Calculated properties

Task: estimate the r²SCAN result for Rb3KRh2O6 [C2/m].
Answer: electron occupation of the 2p subshell per oxygen atom 4.9 and centroid of the occupied O 2p PDOS (E_VBM = 0) -3.72 eV